{"compound": "amorphous InGaZnO4", "system": "O atom (bonded to 3 Ga; 3.76 Å from the defect) at an O vacancy holding one H (charge -1; as H on metal; the missing O was bonded to 3 In and 1 Ga; nearest metals Ga at 2.0 Å, Ga at 2.2 Å, In at 2.3 Å, In at 2.3 Å and In at 2.9 Å)", "method": "HSE06 on r²SCAN geometries", "remark": "such values missed their lab check; a learned potential made the glass; metals trap two of the electrons, and in HSE06 such forms are almost never as stable as charge +1; includes a lasting rearrangement of the glass", "oxygen-17 quadrupolar coupling C_Q [MHz]": 6.07}